First-principles data

When a neutral Li-on-Sb antisite in NaLi2Sb (space group Fm-3m) (32-atom cell) is calculated with MS0, the largest spin moment on one atom is 0.034 μB.
We ran hybrid DFT (HSE06) on a neutral Te-on-Se antisite (site 1 of 4) in Mn3Se4Te2 (space group P3m1) (36-atom cell) and found that its largest spin moment on one atom is 3.936 μB.
We ran PBEsol+U on MnCoCa3O6 (space group R-3c) and found that its largest spin moment on one atom is 2.555 μB.
We ran HSEsol on Sn2VS2Se4 (space group Cm) and found that its largest spin moment on one atom is 1.552 μB.
We ran MVS on Nb2Fe2O7(0 1 0) (space group C2/m) (8.1 Å thick film) and found that its largest spin moment on one atom is 3.639 μB.
We ran r²SCAN+rVV10 on CrMgRbF6(11-20) (space group P312) (7.8 Å thick film) and found that its largest spin moment on one atom is 2.551 μB.
When a substitutional As impurity at the S site (site 3 of 5) in Cd3Mg3S5Te (space group Cm) (site fraction 1/15) is calculated with r²SCAN+D3(BJ)-ATM, the largest spin moment on one atom is 0.177 μB.
We ran optPBE-vdW on CoAuNa2O4 (space group Amm2) (remark: not the ground state) and found that its largest spin moment on one atom is 1.508 μB.
When CrBa2O3F(1 0 0) (space group P4/nmm) (9.8 Å thick film) is calculated with HISS, the largest spin moment on one atom is 2.533 μB.
We ran mBEEF on VGeO4(1 1 0) (space group I4_1md) (8.9 Å thick film) and found that its largest spin moment on one atom is 1.172 μB.
When Pt2Pd3Fe4 (space group Imm2) is calculated with hybrid DFT (HSE06) (remark: doubtful: the cells may differ in a second way, such as a distortion that only some of them made, so their differences needn't come from the stated change), the largest spin moment on one atom is 3.550 μB.
We ran hybrid DFT (HSE06) on IrLa3O7 (space group Cmcm) and found that its largest spin moment on one atom is 1.034 μB.